Simulation summary

InB$_3$Sb$_2$As$_2$ [Amm2] by MACE-MPA-0 (machine-learned potential) -> bulk modulus 77 GPa
IrRu3 [Cmmm] by HSE06 -> volume per atom 13 A^3/atom